When a germanium vacancy close to the Ge(001)/HfO2 interface (4.7 Å into the germanium beneath its HfO2-covered top (001) surface (interface 1), position bonded to 4 Ge) is calculated with HISS (remark: one site in one model; not converged with the cell's size; the same calculation in HSE06 missed its lab check), the E(0/-1) − EV, with EV of Ge is 0.29 eV, the E(-1/-2) − EV, with EV of Ge is 0.40 eV and the E(-2/-3) − EV, with EV of Ge is 0.93 eV.